DFT results

Within r²SCAN, L12 Ni3Cr (+2% strain along the [001] axis, no transverse cell relaxation) is found to have a lowest Γ-point phonon frequency excluding acoustic modes (imaginary reported as negative) of 208.3 cm⁻¹.
Zn2Pt2IrNiTa2 (No. 21) (-0.8% isotropic strain within the (001) plane) was studied in CHGNet 0.3.0 (machine-learned potential), where its mean atomic volume equals 15.0 Å³/atom.
BaRuP (P4/nmm) was studied in LDA (remark: doubtful: it includes the strain energy of another functional's geometry), where its ΔEf equals -0.89 eV/atom.
CuAg2GeS4 (No. 82) was studied in AM05, where its electronic density of states near the Fermi level (within about 0.2 eV) equals 0.726 states/eV per atom.
MgNaP (No. 129) was studied in GGA-PBEsol, where its directionally averaged lattice thermal conductivity κL at room temperature equals 2.505 W/mK, its basal-plane (⊥ c) lattice thermal conductivity at room temperature equals 2.829 W/mK, its lattice contribution to the c-axis thermal conductivity at room temperature equals 1.855 W/mK and its mean phonon thermal conductivity κph at room temperature, excluding phonon-isotope scattering equals 2.534 W/mK.
Within vdW-DF3-opt2, Zn2Al (I4/mmm) is found to have a mean atomic volume of 15.8 Å³/atom.
La2Lu2PSbBi2 (No. 10) was studied in HSE, where its calculated band gap equals 0.00 eV.
Al2Ga2N3As (No. 156) (+3% isotropic strain within the (0001) plane) was studied in HSE, where its mean atomic volume equals 13.8 Å³/atom.